Simulation summary

NO/Rh(100), slab area 1.16 × 10⁻¹⁴ cm² per cell / RPBE//rev-vdW-DF2 (remark: at best metastable in rev-vdW-DF2; a forced packing, past saturation) / mean adsorption energy per adsorbate (negative if bound) (15.5 per nm²): -1.00 eV